Computed values

[HSE06] an O vacancy with added 2 H near the interface of amorphous Al2O3 on amorphous SiO2, 0.6 Å into the amorphous Al2O3 from interface 1 (remark: one site in one model; shallow levels aren't counted; the passivant doesn't stay bonded at the defect; includes a wider rearrangement of the stack; its depth differs with its charge): equilibrium charge state for E_F = E_VBM of a-Al₂O₃ = 4 e, stable defect charge for the Fermi level at the bottom of the conduction band of amorphous Al₂O₃ = 0.00 e